Simulation summary

Formula, Space group, Method, Result, lab value
AgCrP2O7, P21/c, r2SCAN+U shifted to the HSE06 gap, direct-transition absorption onset at α = 1 × 10⁴ cm⁻¹ 4.88 eV; calculated offset of the absorption onset above the band gap 0.17 eV; direct-transition absorption onset at α = 10 × 10⁴ cm⁻¹ 5.83 eV; coefficient of direct absorption for 589 nm light 0.00 per μm; η_max of an ideal 0.5 μm thick solar cell (direct transitions only) 0.0 %, -
Nb5B2S2, Cmce, r2SCAN meta-GGA, EFG Vzz (B) 0.35 ×10²¹ V/m²; ηQ(B) 0.46; B NQCC (absolute value) 0.348 MHz; position of the highest-frequency peak in the boron NQR spectrum 0.180 MHz; EFG Vzz (S) 3.88 ×10²¹ V/m²; ηQ(S) 0.66, -
Sr2MgAg4Ge3, P-4m2, r2SCAN meta-GGA, density of states at the Fermi energy 0.44 per eV per atom, -
CrNiAl2, P4/mmm, r2SCAN meta-GGA, interband ε2 at 3 eV 14; interband ε2 at 5 eV 10, -
Y3Ru2Cu, P4/mmm, r2SCAN meta-GGA, average QTAIM charge of Y 1.50 e; average QTAIM charge of Ru -1.67 e; average QTAIM charge of Cu -1.16 e, -
cerium monotelluride (CeTe), Fm-3m, r2SCAN+rVV10, wavelength of the dip in R(λ) 500 nm; reflectivity at the dip 9 %, -
RbLiReBr6, P-31c, HSE06 hybrid DFT, calculated smallest direct gap 2.85 eV, -
Bi2CoMnO6, C2/c, r2SCAN+U, E_VBM − E_VBM(opposite spin) 0.06 eV; opposite-spin conduction band edge above the CBM 1.14 eV, -
orthorhombic Sb2Se3, Pnma, r2SCAN+rVV10, me* 0.40 m₀, electron mass = 2.2 m_e
Y2ScAl, P4/mmm, r2SCAN meta-GGA, mean atomic volume 25.8 A^3/atom, -
KLiNpBr5, C2/c, r2SCAN+U, formation enthalpy -1.90 eV/atom, -
Cs2TlAlF6, Fm-3m, r2SCAN meta-GGA, me* 2.40 m₀, -
C14H15NO, Pc, r2SCAN+rVV10, formation enthalpy -0.13 eV/atom, -
CsSi3O6(OH), P212121, r2SCAN meta-GGA, average atomic basin volume of cesium from Bader analysis 38.3 Å^3; average atomic basin volume of hydrogen from Bader analysis 1.2 Å^3; average atomic basin volume of silicon from Bader analysis 2.8 Å^3; average atomic basin volume of oxygen from Bader analysis 18.5 Å^3, -
K2PbHgF6, P4mm, r2SCAN shifted to the HSE06 gap, real part of the refractive index at 589 nm with the electric field perpendicular to c 1.63; refractive index at 589 nm for light polarized along c 1.62, -
K2Pd2NpSe4, C2/m, r2SCAN+rVV10, occupation n_3p per K atom 6.0; centroid of the occupied K 3p PDOS (EF = 0) -14.18 eV; occupation n_4d per Pd atom 9.2; centroid of the occupied Pd 4d PDOS (EF = 0) -2.56 eV; occupation n_6d per Np atom 2.4; occupation n_5f per Np atom 4.0, -
Y7C2Bi3, Cmmm, r2SCAN+rVV10, distance between the nearest yttrium and carbon atoms 2.41 angstrom; distance between the nearest yttrium and bismuth atoms 3.31 angstrom, -
Sc2PdCuAl4, Amm2, r2SCAN meta-GGA, EFG Vzz (Pd) 5.27 ×10²¹ V/m²; ηQ(Pd) 0.12; Pd NQCC (absolute value) 84.1 MHz; position of the highest-frequency peak in the palladium NQR spectrum 25.1 MHz; EFG Vzz (Cu) 2.79 ×10²¹ V/m²; ηQ(Cu) 0.31, -
Ti4PdCu, Cmmm, r2SCAN meta-GGA, resistivity–mean free path product along the worst axis 17.4 ×10⁻¹⁶ Ω m², -
CeRhTe, F-43m, r2SCAN meta-GGA, distance between the nearest cerium and rhodium atoms 2.89 angstrom; distance between the nearest rhodium and tellurium atoms 2.89 angstrom, -
NH4LuCl4, C2/c, r2SCAN+rVV10 shifted to the HSE06 gap, refractive index for 589 nm light polarised at an angle of 58° to the a-axis 1.69; nb(589 nm) 1.72; n at 589 nm along the indicatrix axis 25° from the crystallographic c axis 1.72, -
BaBPO5, P3121, r2SCAN meta-GGA, average QTAIM charge of Ba 1.71 e; average QTAIM charge of B 2.45 e; average QTAIM charge of P 3.87 e; average QTAIM charge of O -1.60 e, -
Lu3O4Br, Cmcm, r2SCAN meta-GGA, occupation n_4p per Br atom 5.4; Br 4p-band center vs. VBM (occupied states) -1.80 eV, -
CaLaAg4Si4, P4/mmm, r2SCAN meta-GGA, mean atomic volume 19.4 A^3/atom, -
AuN2Te, P-1, HSE06 hybrid DFT, calculated smallest direct gap 1.93 eV; calculated band gap including spin-orbit coupling 1.13 eV; calculated direct band gap with SOC 1.84 eV, -
La12Co6Te, Im-3, r2SCAN meta-GGA, total spin moment (SOC included) 0.73 μB per formula unit, -
Rb3TlTh2S6, C2/m, HSE06 hybrid DFT, calculated band gap 2.25 eV, -
KAgSe2, C2/c, r2SCAN+rVV10, energy separation between the two highest valence bands 0.29 eV, -
MgIn2S4, P-1, r2SCAN+rVV10 shifted to the HSE06 gap, "refractive index for 589 nm light polarised at an angle of 23° to the a-axis 2.41; principal refractive index at 589 nm (23° from b) 2.41; RI (λ = 589 nm, ⊥ ab plane) 2.48", -
ScAlTeO6, P-31c, r2SCAN meta-GGA, mean atomic volume 10.8 A^3/atom, -
Bi2Sn5S8, P-3m1, r2SCAN+rVV10, interband ε2 at 0.5 eV 5.7; interband ε2 at 0.75 eV 8.5; interband ε2 at 1 eV 10; interband ε2 at 1.25 eV 12; interband ε2 at 1.5 eV 15; interband ε2 at 2 eV 21, -
Li4CuAt5, R3m, HSE06 hybrid DFT, calculated smallest direct gap 2.47 eV; calculated band gap including spin-orbit coupling 1.80 eV; calculated direct band gap with SOC 1.80 eV, -